Crystal	Symmetry	Case	Method	Remark	Result
orthorhombic Li2MgGeSe4	Pmn21	-	QSGW with the vertex	-	band gap by QSGW with the vertex 3.83 eV; least direct gap by QSGW with the vertex 3.83 eV
orthorhombic Li2Te·2H2O(221) surface	Cmmm	-	r2SCAN+rVV10	-	surface energy 0.42 J/m²
orthorhombic Cu3BS3(100) surface	Pnma	-	r2SCAN+rVV10	-	surface energy 0.59 J/m²
monoclinic Lu7AgGe4O20	P21/c	-	r2SCAN meta-GGA	-	volume 13.3 Å³ per atom
tetragonal Ta9S	P4/nmm	-	r2SCAN+D4	-	theoretical band gap 0.00 eV
Ca5Pd2Ga	I4/mcm	-	r2SCAN meta-GGA	-	bulk modulus 39 GPa
MgZn4O5	Imm2	-	a learned potential, on a structure that the potential relaxed and DFT didn't	-	volume by a learned potential, on a structure that it relaxed and DFT didn't 11.41 Å³ per atom; formation energy by a learned potential, on a structure that it relaxed and DFT didn't -1.989 eV per atom; energy above rivals by a learned potential, on a structure that it relaxed and DFT didn't 77 meV per atom
orthorhombic BaMg5Ge3	Pnma	-	HSE06 hybrid DFT	-	theoretical band gap 0.24 eV
MgZnAl2As2Te2	P-421m	-	r2SCAN meta-GGA	-	energy above competing phases 68 meV/atom; cohesive energy 3.23 eV/atom
IrPd4Sb5	C2/c	-	r2SCAN meta-GGA	-	net magnetic moment 0.00 μB per atom
monoclinic RhPdAuIn2(112) surface	P2/m	-	r2SCAN+rVV10	-	surface energy 1.25 J/m²
Na6(BO4)(BO3)	P-1	(110) surface	r2SCAN meta-GGA	perhaps lowered by a distortion	surface energy 0.49 J/m²